L10 VRh, under 3 GPa by rMS-RPBEl → theoretical energy gap 0.00 eV
thortveitite-type In2Ge2O7 (C2/m, No. 12), -2.4% equibiaxial strain in (100) by PBEsol → theoretical energy gap 2.04 eV [measured: unstrained In2Ge2O7 (C2/m): band gap = 4.43 eV]
Ag1 Cu4 Pt2 (R3m, No. 160) by EAM (force field) (remark: without LO-TO splitting) → top zone-centre optical mode 255 cm⁻¹
Ag1 Ir7 (Fmm2, No. 42) by PET-OMat-S (machine-learned potential) → atomic volume 14.9 A^3/atom